Simulation summary

AgRh2Sn2(1 0 0) slab (space group #127), thickness t = 11.3 Å | DFT (r2SCAN) | average DOS within approximately ±0.2 eV of the Fermi level: 0.516 states/eV per atom
NbNi4Rh (space group #216), Pd_Rh center, 1 in every 4 substituted | rev-vdW-DF2 (remark: doubtful: it includes the strain energy of another functional's geometry) | ΔE_sub: -0.21 eV
CO5Ti4 (space group #2) | DFT-PBEsol | average DOS within approximately ±0.4 eV of the Fermi level: 0.381 states/eV per atom
AuIrSn4, (101) film, film thickness ~11 Å, {111}-oriented with respect to the parent cubic axes, Pb in place of the outermost Sn | DFT (r2SCAN) | average DOS within approximately ±0.2 eV of the Fermi level: 0.373 states/eV per atom
MoRuTaTi (space group #216), Ta_Ti⁰ center, pure-element reservoirs, 32-atom supercell | DFT-PBEsol | formation energy: 0.11 eV
AlGaHf2Sb4Zr10 (space group #44) | PET-OMAD-S (machine-learned potential) | heat of formation: -0.63 eV/atom
Cu3Ni7 (space group #12) | HSEsol | average DOS within approximately ±0.2 eV of the Fermi level: 0.277 states/eV per atom | spin polarization near EF: -18.47 % | largest on-site spin moment: 0.886 Bohr magnetons
Li2MgRuO4 (space group P2/m), neutral Mg-on-Li antisite (site 1 of 2), 32-atom cell | DFT (r2SCAN) | M_tot per cell: 7 Bohr magnetons | largest on-site spin moment: 1.206 Bohr magnetons
MnPdTe4 (space group #10) | PET-OMat-S (machine-learned potential) | atomic volume: 25.6 Å³/atom
Al5P4Sb(1 0 0) slab (space group #82), thickness t = 4.4 Å | DFT (r2SCAN) | theoretical VBM–CBM gap: 0.31 eV
As7Ga8P (space group #8), Zn_Ga center (site 2 of 8), 1 in every 16 substituted | rev-vdW-DF2 (remark: doubtful: it includes the strain energy of another functional's geometry) | ΔE_sub: 0.62 eV
Ga2RaSe6Si (space group #1), Se_i⁰ center, calculated in a cell of 30 atoms | hybrid DFT (HSE06) | theoretical max. energy gap near EF: 2.690 eV | theoretical ε(lowest unoccupied) − ε(highest occupied): 2.690 eV
Ge5S2Se2Te(11-20) slab (space group #160), thickness t = 3.9 Å | DFT-PBEsol | theoretical VBM–CBM gap: 1.02 eV
Nb6PdW(1 0 0) slab (space group #139), thickness t = 9.2 Å | DFT-PBEsol | work function: 4.43 eV
Ga4HgSb4Te (space group #160) | r2SCAN+SOC (remark: doubtful: it includes the strain energy of another functional's geometry) | heat of formation: -0.22 eV/atom
RbBS3 (space group P21/c), Ba substituting for Rb, 1 in 8 | DFT (r2SCAN) | theoretical max. energy gap near EF: 1.055 eV | theoretical ε(lowest unoccupied) − ε(highest occupied): 1.055 eV